First-principles data

We ran DFT (PBE) on BaSrTi2O6 [Amm2] (+0.75% uniaxial strain along [001]) and found that its mean electron effective mass is 0.65 electron masses.
When Y$_2$Rb$_2$S$_3$O [#6] is calculated with DFT (PBEsol) (remark: doubtful), the mean electron effective mass is 0.54 electron masses.
As measured, HfSiO4 (amorphous) has a band gap of 6.0 eV. When HfSiO$_4$ [#3] is calculated with HSE06 hybrid DFT, the calculated band gap is 6.36 eV.
We ran DFT (PBE) on CdCaF$_4$ [#123] ((100) in-plane biaxial strain of +1.6%, no out-of-plane cell relaxation) and found that its mean electron effective mass is 0.52 electron masses.
We ran DFT (PBEsol) on V$_2$CrInO$_8$ [#12] and found that its shortest distance from V to its first shell of neighbours is 1.664 Å and its longest distance from V to its first shell of neighbours is 1.785 Å.
We ran DFT (PBEsol) on InAg$_2$Au [#187] and found that its resistivity times mean free path, ρλ (in the basal plane) is 10.79 10⁻¹⁶ Ω m², its resistivity times mean free path, ρλ (along c) is 12.13 10⁻¹⁶ Ω m², its Poisson's ratio (Hill average) is 0.389, its longitudinal speed of sound in a polycrystal is 3.391 km/s, its transverse speed of sound in a polycrystal is 1.445 km/s and its elastic Debye temperature is 185.1 K.
When AlInAg$_2$Se$_4$ [#40] is calculated with DFT (PBEsol), the formation energy is -0.43 eV per atom.
We ran HSE06@PBE on a sheet of AlS (lattice fixed to that of AlSe) and found that its calculated band gap is 2.54 eV.
We ran MACE-MPA-0 (machine-learned potential) on ordered Sc$_{0.5}$Al$_{0.5}$N [#123] (remark: without LO-TO splitting) and found that its highest zone-center phonon frequency is 553 cm⁻¹.
When Ni$_4$Pd$_3$Ge$_4$Si [#107] is calculated with WC, the density of states within about 0.4 eV of the Fermi level is 0.422 states/eV per atom.
When InGaAl2N4 [P3m1] (+1% uniaxial strain along [1-100]) is calculated with DFT (PBEsol), the volume is 11.9 Å³ per atom.
When half-Heusler YNiBi [F-43m] (-3% biaxial strain in the (001) plane) is calculated with DFT (PBEsol), the energy relative to the unstrained cell is 28.00 meV/atom and the mean in-plane stress, positive in tension is -7.186 GPa.
We ran DFT (PBE) on ordered Hf$_{0.5}$Ti$_{0.5}$Si$_2$ [#38] and found that its lattice constant a is 3.619 Å, its lattice constant b is 3.612 Å, its lattice constant c is 14.12 Å, its density is 6.093 g/cm³ and its mean distance to the nearest neighbour is 2.538 Å.
When Li2Fe3TeO8 [P63mc] (+4.5% biaxial strain in the (0001) plane) is calculated with DFT (PBE), the largest spin moment on one atom is 3.911 μB, the energy relative to the unstrained cell is 23.39 meV/atom and the mean in-plane stress, positive in tension is 7.923 GPa.
When Cu$_3$K$_3$As$_2$ [#166] (-3% biaxial strain parallel to (0001)) is calculated with HSEsol, the calculated band gap is 1.93 eV.
We ran MACE-MPA-0 (machine-learned potential) on Hf$_2$TiC$_2$N [#107] and found that its lowest optical phonon at the zone centre (negative if imaginary) is 128.4 cm⁻¹.